{"formula": "tetragonal TiPd2", "sg": "I4/mmm", "xc": "LDA", "remark": "without LO-TO splitting", "highest Γ-point phonon frequency [cm^-1]": 221}
{"formula": "rhombohedral AgRhSe2", "sg": "R-3m", "case": "on the lattice of NaRhSe2", "xc": "HSE", "calculated minimum direct energy gap [eV]": 1.253}
{"formula": "cubic AgLaYAl", "sg": "F-43m", "case": "on the lattice of MgLaYAl", "xc": "rev-vdW-DF2", "electronic density of states near the Fermi level (within about 0.2 eV) [states/eV per atom]": 1.002, "Fermi-surface average of vF [10⁵ m/s]": 2.059}
{"formula": "hexagonal TaZn3", "sg": "P-6m2", "xc": "GGA-PBEsol", "elastic tensor component C13 [GPa]": 74.64, "elastic tensor component C33 [GPa]": 226.2, "elastic tensor component C44 [GPa]": 63.82, "ħω_p (directional average) [eV]": 5.617, "basal-plane Drude plasma energy ħω_p [eV]": 6.298, "ρ0λ averaged over transport directions [10⁻¹⁶ Ω m²]": 9.942}
{"formula": "rhombohedral Hf2TiTe6", "sg": "R-3", "xc": "LDA", "remark": "doubtful: it includes the strain energy of another functional's geometry", "E_f [eV/atom]": -0.7}
{"formula": "orthorhombic MgNiTh2N4", "sg": "Pmm2", "xc": "GGA-PBEsol", "B0 [GPa]": 111}
{"formula": "tetragonal MgAgZn2", "sg": "P4/mmm", "case": "on the lattice of MgPdZn2", "xc": "LDA+SOC", "calculated bandgap [eV]": 0.0}
{"formula": "orthorhombic GaAl2Sb3", "sg": "C2221", "xc": "r²SCAN", "remark": "without LO-TO splitting", "highest Γ-point phonon frequency [cm^-1]": 334}
{"formula": "tetragonal Au2AgZn", "sg": "P4/mmm", "case": "at 12 GPa", "xc": "HSE", "volume [Å³ per atom]": 15}
{"formula": "orthorhombic ordered Ga0.6Al0.4Sb", "sg": "Imm2", "xc": "r²SCAN", "mass per unit volume [g cm⁻³]": 4.976, "average distance from each atom to its closest neighbor [Å]": 2.659, "a-axis length [Å]": 4.354, "lattice parameter b [Å]": 21.75, "cell length c [Å]": 6.145, "mean distance between the antimony site and the 4 closest atoms [Å]": 2.664}
{"formula": "cubic ScHfPtPd", "sg": "F-43m", "xc": "TM", "electronic density of states near the Fermi level (within about 0.2 eV) [states/eV per atom]": 0.812, "Fermi-surface average of vF [10⁵ m/s]": 4.908}
{"formula": "tetragonal WMoSn", "sg": "I4/mmm", "case": "at 3 GPa", "xc": "AM05", "electronic density of states near the Fermi level (within about 0.2 eV) [states/eV per atom]": 0.314}
{"formula": "Si5GeSn4", "sg": "I-4m2", "case": "at 2 GPa", "xc": "PBEsol0+SOC", "volume [Å³ per atom]": 25}
{"formula": "tetragonal Li2MgCdSb2", "sg": "P-4m2", "xc": "LAK", "calculated bandgap [eV]": 1.4}
{"formula": "trigonal Ge5Si", "sg": "P3m1", "case": "+1.6% uniaxial strain along [0001]", "xc": "GGA-PBEsol", "calculated bandgap [eV]": 0.2}
{"formula": "BaPbWO6", "sg": "P312", "xc": "AM05", "remark": "doubtful", "direction-averaged hole mass mh (harmonic mean) [mₑ]": 4.884}